compound; space group; functional; remark; result
Pd4Sn; I4/m; PBE; -; K_0 156 GPa
Na2Ag(CN)3; Cm; HSE06; -; calculated smallest direct gap 4.08 eV
jadeite-type NaAlGe2O6; C2/c; HSE06; -; calculated smallest direct gap 5.61 eV
Cs2LiAlF6; R-3m; PBEsol; -; E_form -3.19 eV atom⁻¹
Mg2Al2SbSe5; P-3m1; HSE06; -; calculated band gap 1.03 eV
rubidium perchlorate; I4_1/amd; r2SCAN; -; magnetization M 0.00 μB/atom
iodine trifluoride; Pnma; diffusion Monte Carlo on cohesion (with LDA's fixed nodes); -; diffusion Monte Carlo cohesive energy 2.25 eV atom⁻¹
CsTl2F7; I4/mmm; HSE06; -; calculated band gap 3.10 eV
RbBa2Br5; I4/mcm; HSE06; -; calculated smallest direct gap 5.42 eV
KIrO3; Fd-3m; PBE; -; E_form -1.05 eV atom⁻¹
KIn4S5; C2/m; r2SCAN; -; "crystallographic density D_x 4.27 g/cc; energy above the lowest-energy combination of other phases 43 meV/atom; energy of cohesion 3.37 eV atom⁻¹"
TbPtSi; P6_3/mmc; PBE; 4f moments left out; magnetization M 0.00 μB/atom